HSE06 run on VO3 (threefold site) adjacent to Ti and Sc in HfO2 with Δμ(O) = −2.6 eV (remark: Fermi level 2 eV below the conduction edge) finished: E^f = 2.00 eV